Within PBEsol, a (10-10)-oriented surface of hexagonal CrPdP (space group P-62m) (10.9 Å film) is found to have an E_vac − EF of 4.36 eV. Within r2SCAN, a (110)-oriented surface of tetragonal Mg5Zn (space group P4/mmm) (4.5 Å film) is found to have an E_vac − EF of 3.60 eV. Within HSE12, a (110)-oriented surface of tetragonal MgSc4Ag (space group P4/mmm) (9.2 Å film) is found to have an E_vac − EF of 2.95 eV. Within r2SCAN, the (100) surface of VNiSi (space group Pnma) (14.8 Å film) is found to have an E_vac − EF of 4.86 eV. A (11-20)-oriented surface of trigonal Sc3Sb2S (space group P-3m1) (3.9 Å film) was studied in LDA, where its E_vac − EF equals 3.85 eV. A (11-20)-oriented surface of rhombohedral Sc4Pt2AuAg (space group R-3m) (11.7 Å film) was studied in r2SCAN, where its E_vac − EF equals 3.64 eV. Within r2SCAN, the (001) surface of Sr5Ga2 (space group C2/c) (8.1 Å film) is found to have an E_vac − EF of 2.69 eV. Within rev-vdW-DF2, a (111) film of Ir3Rh (about 9 Å thick, with Zr for the outermost Rh) is found to have an E_vac − EF of 5.01 eV. A (010)-cut slab of VMo3 (about 9 Å thick ({110} on the underlying cubic axes), with Nb for the outermost V) was studied in vdW-DF3-opt2, where its E_vac − EF equals 4.86 eV. Within v2-sregTM, a (110) film of Hf2Pt3Pd (about 7 Å thick) is found to have an E_vac − EF of 4.52 eV. A (101)-oriented surface of tetragonal MnFe2Al3 (space group P4/mmm) (10.8 Å film) was studied in r2SCAN (remark: doubtful), where its E_vac − EF equals 4.20 eV. A (11-20)-cut slab of YbHg2 (about 10 Å thick, with Au for the outermost Hg) was studied in TASK, where its E_vac − EF equals 3.09 eV. Within HSE06, a (100)-oriented surface of tetragonal SrCuNiP2 (space group I-4m2) (6.0 Å film) is found to have an E_vac − EF of 3.57 eV. Within vdW-DF2, the (10-10) surface of Y2RhGa3 (space group P63/mmc) (4.7 Å film) is found to have an E_vac − EF of 3.41 eV. A (001)-oriented surface of tetragonal Ti2Ge (space group I4/mmm) (14.3 Å film) was studied in r2SCAN, where its E_vac − EF equals 3.62 eV. Within HSE06, a (001)-oriented surface of monoclinic HfNb6Mo2 (space group C2/m) (9.3 Å film) is found to have an E_vac − EF of 3.54 eV. Within SCAN+rVV10, the (110) surface of Li2CaGe (space group Fm-3m) (11.6 Å film) is found to have an E_vac − EF of 3.00 eV. The (100) surface of TaMo (space group P4/nmm) (6.4 Å film) was studied in HSE06, where its E_vac − EF equals 3.86 eV. The (0001) surface of NbCo2Ni (space group R-3m) (12.3 Å film) was studied in PBEsol, where its E_vac − EF equals 4.98 eV. The (010) surface of Th2Al2C3 (space group Pnnm) (11.5 Å film) was studied in r2SCAN, where its E_vac − EF equals 2.92 eV. Within MS-B86bl, a (100)-oriented surface of tetragonal YPt3As (space group I4mm) (4.0 Å film) is found to have an E_vac − EF of 3.80 eV. A (10-11)-oriented surface of trigonal Sc2Hf3N4 (space group P-3m1) (8.1 Å film) was studied in PBEsol, where its E_vac − EF equals 3.46 eV. Within HSE06, a (010)-oriented surface of monoclinic La2PtSi2 (space group C2/m) (6.4 Å film) is found to have an E_vac − EF of 3.40 eV. Within r2SCAN, a (11-20)-oriented surface of rhombohedral LuLaO2 (space group R-3m) (6.7 Å film) is found to have an E_vac − EF of 2.87 eV.